DFT results

CoGe in P6/mmm; DFT-r2SCAN; mass per unit volume: 8.11 g/cc; energy above the lowest-energy combination of other phases: 42 meV per atom; cohesive energy: 4.37 eV atom⁻¹; density of states at the Fermi level: 0.33 per eV per atom; vs measured: CoGe (Ni3Sn4 type, C2/m): density = 8.24 g/cm³ (pycnometric)
cubic KLiO in P2$_{1}$3, No. 198; r2SCAN+rVV10; atomic volume: 13.4 Å³/atom
trigonal CuZnTeI in P3m1, No. 156; DFT-PBE; heat of formation: -0.30 eV atom⁻¹
trigonal Sb$_{2}$Br$_{9}$ in P$\bar{3}$m1, No. 164; r2SCAN+rVV10; atomic volume: 40.2 Å³/atom